Computed values

compound & space group & case & functional & remark & result \\
\hline
AuCuSn2 & P-3m1 & -3% uniaxial strain along [0001] & PBEsol & - & volume 20.0 Å³ per atom \\
Mn3Fe9O16 & Pmm2 & - & PBE+U & - & magnetic moment 0.04 Bohr magnetons per atom \\
Fe4AsPCl2 & P4mm & spins ferromagnetic & PBE+D3(BJ) & - & heat of formation -0.09 eV/atom \\
Zr2TiSnTe8 & P2/m & - & MACE-MPA-0 (machine-learned potential) & without LO-TO splitting & ω_max(Γ) 193 cm⁻¹ \\
scheelite-type potassium perruthenate & - & +3% biaxial strain in the (110) plane & SevenNet-0 (machine-learned potential) & - & strain energy per atom 2.666 meV atom⁻¹; mean biaxial stress (tension positive) 0.722 GPa \\
MgF2 & Pa-3 & at 20 GPa & PBEsol & - & electron effective mass m* 0.51 mₑ \\
TaW6Mo & R-3m & - & PET-OMat-S (machine-learned potential) & - & heat of formation -0.06 eV/atom \\
CdCuF3 & P2/m & - & PBE & without LO-TO splitting & ω_max(Γ) 521 cm⁻¹ \\